First-principles data

Task: estimate the PBEsol result for rhombohedral Mn₇Zr₆ (space group R-3m) (remark: without LO-TO splitting).
Answer: top zone-centre optical mode 278 1/cm

Task: estimate the PBEsol result for orthorhombic BaInSb (space group Pnma) (remark: without LO-TO splitting).
Answer: top zone-centre optical mode 152 1/cm

Q: What does PET-MAD-S 1.6 (machine-learned potential) give for Mg4RhCu (space group I422) (remark: without LO-TO splitting)?
A: The top zone-centre optical mode is 286 1/cm.

Q: What does PET-MAD-S 1.6 (machine-learned potential) give for HfRh2Al5 (space group I4/mmm) (remark: without LO-TO splitting)?
A: The top zone-centre optical mode is 360 1/cm.

Q: What does PBEsol give for orthorhombic Bi₂InSbTe₆ (space group Imm2) (remark: without LO-TO splitting)?
A: The top zone-centre optical mode is 128 1/cm.

Task: estimate the PBEsol result for tetragonal BaPt₂Zn₄ (space group P4₂/mnm) (remark: without LO-TO splitting).
Answer: top zone-centre optical mode 194 1/cm

Task: estimate the PBEsol result for cubic AlCrMnTi (space group F-43m) (remark: without LO-TO splitting).
Answer: top zone-centre optical mode 345 1/cm

Q: What does PBEsol give for monoclinic AuCu₂NiSn₂ (space group C2/m) (remark: without LO-TO splitting)?
A: The top zone-centre optical mode is 222 1/cm.

Q: What does SevenNet-l3i5 (machine-learned potential) give for tetragonal GaSn₂Zr₅ (space group I4/mcm) (remark: without LO-TO splitting)?
A: The top zone-centre optical mode is 246 1/cm.

Task: estimate the PBEsol result for rhombohedral Hg₂MgTe₄Zn (space group R3m) (remark: without LO-TO splitting).
Answer: top zone-centre optical mode 258 1/cm

Task: estimate the MACE-MPA-0 (machine-learned potential) result for rhombohedral Cu₃MgNi₂ (space group R-3m) (remark: without LO-TO splitting).
Answer: top zone-centre optical mode 324 1/cm

Q: What does PBEsol give for trigonal CuPdSn₂ (space group P-3m1) (remark: without LO-TO splitting)?
A: The top zone-centre optical mode is 223 1/cm.